DFT results

According to r2SCAN, intermetallic MgAu4 [No. 74] has an average Bader charge of Mg of 1.65 e and an average Bader charge of Au of -0.41 e.

At the r2SCAN level, intermetallic BaIrZn3 [No. 74] shows an average Bader charge of Ba of 1.31 e, an average Bader charge of Ir of -1.40 e and an average Bader charge of Zn of 0.03 e.

At the r2SCAN level, Sc2Zn5Al [Amm2] shows an average Bader charge of Sc of 1.45 e, an average Bader charge of Zn of -0.63 e and an average Bader charge of Al of 0.23 e.

At the r2SCAN level, Mg2CuZn2 [Cmc21] shows an average Bader charge of Mg of 1.54 e, an average Bader charge of Cu of -1.27 e and an average Bader charge of Zn of -0.90 e.

At the r2SCAN level, intermetallic VWRuPt [No. 47] shows an average Bader charge of V of 1.14 e, an average Bader charge of W of 0.65 e, an average Bader charge of Ru of -0.49 e and an average Bader charge of Pt of -1.29 e.

At the r2SCAN level, intermetallic LaMg11Rh [No. 12] shows an average Bader charge of La of 1.10 e and an average Bader charge of Rh of -6.65 e.

According to r²SCAN+U+rVV10, CoHPO3·H2O [No. 29] has an average Bader charge of Co of 1.48 e, an average Bader charge of H of 0.24 e, an average Bader charge of P of 3.67 e and an average Bader charge of O of -1.46 e.

At the r²SCAN+rVV10 level, TiTa2Te4Se2 [P3m1] shows an average Bader charge of Ti of 1.67 e, an average Bader charge of Ta of 1.28 e, an average Bader charge of Te of -0.63 e and an average Bader charge of Se of -0.87 e.

According to r2SCAN, intermetallic CaPd3 [No. 166] has an average Bader charge of Ca of 1.41 e and an average Bader charge of Pd of -0.47 e.

According to r2SCAN, Bi2TeO6 [No. 14] has an average Bader charge of Bi of 1.99 e, an average Bader charge of Te of 3.40 e and an average Bader charge of O of -1.23 e.

At the r2SCAN level, SrMgAsF [No. 129] shows an average Bader charge of Sr of 1.63 e, an average Bader charge of Mg of 1.58 e, an average Bader charge of As of -2.33 e and an average Bader charge of F of -0.88 e.

At the r2SCAN level, Sc4SbS2 [No. 63] shows an average Bader charge of Sc of 1.37 e, an average Bader charge of Sb of -1.94 e and an average Bader charge of S of -1.78 e.

According to r2SCAN, Fe3Ni3Al2 [Pmmm] has an average Bader charge of Fe of -0.06 e, an average Bader charge of Ni of -1.12 e and an average Bader charge of Al of 1.78 e.

According to r²SCAN+rVV10, HI [No. 15] has an average Bader charge of H of -0.02 e and an average Bader charge of I of 0.02 e.

At the r²SCAN+U level, rubidium neptunium fluoride (Rb2NpF7) [No. 15] shows an average Bader charge of Rb of 0.93 e, an average Bader charge of Np of 3.12 e and an average Bader charge of F of -0.71 e.

According to r²SCAN+rVV10, Sr8PdN4 [R-3m] has an average Bader charge of Sr of 1.24 e, an average Bader charge of Pd of -2.01 e and an average Bader charge of N of -1.98 e.

According to r2SCAN, Sc2Zr3Si4 [P21/c] has an average Bader charge of Sc of 1.52 e, an average Bader charge of Zr of 1.25 e and an average Bader charge of Si of -1.70 e.

According to r2SCAN, intermetallic Y2In2AlSn3 [No. 47] has an average Bader charge of Y of 1.51 e, an average Bader charge of In of -0.38 e, an average Bader charge of Al of -0.23 e and an average Bader charge of Sn of -0.68 e.

At the r2SCAN level, intermetallic Ca2In5Sn5 [No. 2] shows an average Bader charge of Ca of 1.37 e, an average Bader charge of In of -0.13 e and an average Bader charge of Sn of -0.42 e.

According to r²SCAN+U, Rb2SrNiF6 [Fm-3m] has an average Bader charge of Rb of 0.90 e, an average Bader charge of Sr of 1.69 e, an average Bader charge of Ni of 1.49 e and an average Bader charge of F of -0.83 e.

At the r2SCAN level, intermetallic ZnGa4Al [No. 15] shows an average Bader charge of Zn of 0.02 e, an average Bader charge of Ga of -0.24 e and an average Bader charge of Al of 0.93 e.

According to r2SCAN, intermetallic LaY2Pt2 [No. 127] has an average Bader charge of La of 0.81 e, an average Bader charge of Y of 1.65 e and an average Bader charge of Pt of -2.06 e.

According to r2SCAN, manganese iridium telluride (MnIr2Te6) [No. 12] has an average Bader charge of Mn of 0.83 e, an average Bader charge of Ir of -0.37 e and an average Bader charge of Te of -0.01 e.

At the r2SCAN level, hafnium titanium gold carbide (HfTi2AuC) [No. 123] shows an average Bader charge of Hf of 1.76 e, an average Bader charge of Ti of 1.48 e, an average Bader charge of Au of -2.40 e and an average Bader charge of C of -2.32 e.